{"formula": "HfZrCN", "sg": "P2/m", "case": "started as P2/m (form 2)", "xc": "SevenNet-0 (machine-learned potential)", "relative energy E_rel vs. the P2/m (form 1) polymorph [meV/atom]": -1.580}